Calculated properties

crystal; space group; method; remark; ΔHf [eV per atom]
monoclinic AlIn₂BNP₃; Cm; MACE-MPA-0 (machine-learned potential); -; -0.16
rhombohedral Ca₂ScTaO₆; R-3; LDA; doubtful: it includes the strain energy of another functional's geometry; -3.56
orthorhombic V₃TiC₄; Cmmm; optB86b-vdW; -; -0.64
Fe5Li; P4/mmm; PET-OMat-S (machine-learned potential); -; 0.18